DFT results

Within r²SCAN, Ga8N4P2SbAs (space group Cm) is found to have a ΔE$_f$ of -0.15 eV per atom.